DFT results

When Sn2C in I41/amd is calculated with PBEsol, the crystal density is 7.790 g/cc, the average nearest-neighbor distance ⟨d_NN⟩ is 2.299 Å, the length of lattice vector a is 4.990 Å, the length of lattice vector c is 8.541 Å and the ⟨d_NN⟩ (C site, 6-fold coordination) is 2.433 Å.
When cubic perovskite MnKF₃ in No. 221 (spins alternating (001) planes) is calculated with PBEsol, the max. atomic spin moment m_s is 4.113 Bohr magnetons and the energy difference ΔE with respect to the ferromagnetically initialised state is -31.45 meV per Mn atom. When MnKF3 (perovskite, Pm-3m) is measured, the ordered moment is 5.1 μB (for Mn, neutron diffraction).